Computed values

DD-RSH-CAM predicts that Pb-site P (PPb) in rock-salt PbSe [No. 225] has a d_min(P–Se), q = +1 of 2.31 Å and a distance of the P atom from the lattice site, charge +1 of 0.55 Å.
DD-RSH-CAM gives interstitial P (P_i) in cubic ordered Mg0.125Zn0.875Se [No. 216] (alloy with an ordered atomic arrangement) (remark: the guest may have taken a host atom's site) a d_min(P–Se), q = +3 of 2.26 Å.